DFT results

formula	system	method	remark	adsorption energy, defined as E(adsorbate/surface) − E(surface) − E(free adsorbate) [eV]
acetylacetone (enol) adsorbed on Si(111), with one Cl on each top Si atom	molecularly adsorbed at 0.87 per nm²	rev-vdW-DF2//r2SCAN+rVV10	not checked against measurements	-0.37
Hf(NEt2)4 adsorbed on 4H-SiC(0001), with one OH on each top Si atom	molecularly adsorbed at 0.56 per nm²	ωB97M-V//r2SCAN+rVV10	not checked against measurements; an idealized termination	-1.04